formula & symmetry & system & method & result \\
\hline
SnSb₂Se₂Te₂ & R3m, #160 & - & rVV10 & softest optical mode frequency at q = 0 (negative if unstable) 26.92 cm-1 \\
cubic RbMgCl₃ & - & (110)-plane biaxial strain: -0.5% & PBEsol+D3 & strain energy E_s 0.433 meV/atom; avg. in-plane stress (+ = tension) -0.399 GPa \\